First-principles data

When BaSnGe₃O₉ in P-6c2, No. 188 is calculated with GW (G0W0@r2SCAN), the calculated Eg (direct) is 6.02 eV, the quasiparticle residue at the top of the valence band is 0.78, the renormalisation factor Z at the conduction-band minimum is 0.85, the calculated band-gap energy (incl. SOC) is 5.87 eV and the calculated lowest direct energy gap with spin–orbit effects is 6.02 eV.